DFT results

monoclinic ordered TaMoS3.5Se0.5 in Cm by rev-vdW-DF2 → DOS within ~0.4 eV of EF 0.492 states/eV per atom
SrMg6La5 in Immm by r2SCAN meta-GGA → DOS within ~0.4 eV of EF 1.000 states/eV per atom
Ta3Nb4C7 in R-3m, P substituting for C (site 2 of 4), 4.76% P by vdW-DF2 → DOS within ~0.4 eV of EF 0.358 states/eV per atom
tetragonal Mg4NbPd5 in P4/mmm, neutral vacant niobium site, 40-atom cell by rMS-RPBEl → DOS within ~0.4 eV of EF 0.390 states/eV per atom
cubic Mo6PtAg in Pm-3, gold replacing platinum, 1 in 4 by DFT (PBEsol) → DOS within ~0.4 eV of EF 0.866 states/eV per atom
ScHfZr2 in Pnma by r2SCAN meta-GGA → DOS within ~0.4 eV of EF 0.922 states/eV per atom
monoclinic V7W2Mo2 in C2/m by DFT (PBEsol) → DOS within ~0.4 eV of EF 1.090 states/eV per atom, shear modulus (VRH average) 57.02 GPa, Hill Young's modulus EH 158.2 GPa, Hill-averaged Poisson ratio 0.387, polycrystalline P-wave velocity 5.570 km s⁻¹, polycrystalline transverse sound velocity 2.388 km s⁻¹
MgY2AlN in P4/mmm, O substituting for N, 1 in 8 by v2-sregTM → DOS within ~0.4 eV of EF 0.266 states/eV per atom